## intermetallic Nb2Sn3 (space group Cmce)
DFT-HSE06 results
calculated band gap: 0.0 eV

## zinc molybdenum oxide (ZnMoO4) (space group C2/c), isolated sheet, 2 ML
vdW-DF2 results
ionization potential: 8.1 eV

## Mg2La3Ag (space group P4/mmm), Zn substituting for Ag, 1 in 4
DFT-PBEsol results
density of states within about 0.4 eV of the Fermi level: 1.039 states/eV per atom

## Y2CN2O2 (space group P63/mmc), neutral C vacancy, 42-atom cell
BLYP results
net spin moment of the cell: 2 μB
largest spin moment on one atom: 0.813 μB